First-principles data

Formula	Case	Method	Remark	Ir 4f7/2 core-electron binding energy (CEBE) from EF on a scale anchored to one measured line [eV]	ΔEB(Ir 4f7/2) relative to the substrate line [eV]
Ir(111), with a quarter layer of O in fcc hollows (2×2)	surface Ir atom (bonded to H, O and 9 Ir, and to B of the adsorbate; 1.0 Å below the adsorbate-free surface's top heavy atom; one of 2 alike) beside intact adsorbed BH3, coverage 0.98 per nm²	RPBE ΔSCF on r2SCAN+rVV10 geometries	its lab check passed, but had no case like this; at best metastable, as a reacted form is lower	61.15	0.34